First-principles data

We ran r2SCAN+rVV10 with HSE06 band edges on $\mathrm{Mn_{Pb}}$ in B1 PbSe (remark: this method missed its lab check) and found that its only stable charge state q is 0.00 e. We ran DD-RSH-CAM on $\mathrm{Pt_{i}}$ in zinc-blende InSb (remark: a lower state may be missing; a further charge may be stable; this method missed its lab check) and found that its only stable charge state q is 0.00 e. When As on Bi's site in rhombohedral Bi2Se3 in R-3m is calculated with HSE06 (remark: this method missed its lab check), the only stable charge state q is 0.00 e. When $\mathrm{Pt_{i}}$ in galena (PbS) is calculated with HSE06 (remark: a lower state may be missing; a further charge may be stable; this method missed its lab check), the only stable charge state q is 0.00 e. When $\mathrm{Bi_{As}}$ in As$_{2}$Se$_{3}$ in C2/m, monoclinic (at the 4i position with 3 Se nearest neighbours at 2.47 Å on average) is calculated with HSE06 (remark: this method missed its lab check), the only stable charge state q is 0.00 e. We ran r2SCAN+rVV10 with HSE06 band edges on $\mathrm{Ar_{i}}$ in gamma-InSe in R3m, rhombohedral (remark: a lower state may be missing; a further charge may be stable) and found that its only stable charge state q is 0.00 e. We ran HSE06 on $\mathrm{Er_{Sb}}$ in BiSbTe$_{3}$ in P2/m, monoclinic (alloy with ordered site occupancies) (remark: this method missed its lab check) and found that its only stable charge state q is 0.00 e. When Er on Dy's site in Dy2O3 in Ia-3 (on the 8a site with 6 O neighbours at a mean 2.28 Å) is calculated with r2SCAN with HSE06 band edges, the only stable charge state q is 0.00 e. We ran HSE06 on In on Al's site in GaAl3P4 in P-43m (an ordered alloy) and found that its only stable charge state q is 0.00 e. When $\mathrm{Y_{In}}$ in InAlP$_{2}$ in P$\bar{4}$m2, tetragonal is calculated with r2SCAN with HSE06 band edges, the only stable charge state q is 0.00 e. We ran HSE06 on $\mathrm{Ar_{i}}$ in GaAlSb$_{2}$ in P$\bar{4}$m2, tetragonal (alloy with ordered site occupancies) (remark: a lower state may be missing; this method missed its lab check) and found that its only stable charge state q is 0.00 e. We ran r2SCAN+rVV10 with HSE06 band edges on $\mathrm{Ar_{i}}$ in rhombohedral Sb$_{2}$Te$_{3}$ (remark: a lower state may be missing; this method missed its lab check) and found that its only stable charge state q is 0.00 e. When $\mathrm{Ar_{i}}$ in wurtzite CdS is calculated with DD-RSH-CAM (remark: a lower state may be missing; this method missed its lab check), the only stable charge state q is 0.00 e. When $\mathrm{K_{i}}$ in orthorhombic Sb$_{2}$Se$_{3}$ is calculated with r2SCAN+rVV10 with HSE06 band edges (remark: the carriers may be the host's own; a lower state may be missing; a further charge may be stable), the only stable charge state q is 1 e. When $\mathrm{P_{Sb}}$ in Al$_{2}$SbAs in P$\bar{4}$m2, tetragonal (alloy with ordered site occupancies) is calculated with HSE06, the only stable charge state q is 0.00 e. When $\mathrm{Ca_{Zn}}$ in wurtzite ZnO in P6$_{3}$mc, hexagonal is calculated with DD-RSH-CAM (remark: a charge may not be stable; a further charge may be stable), the only stable charge state q is 0.00 e. We ran r2SCAN+rVV10 with HSE06 band edges on $\mathrm{Ar_{i}}$ in zinc-blende CdTe (remark: a lower state may be missing) and found that its only stable charge state q is 0.00 e.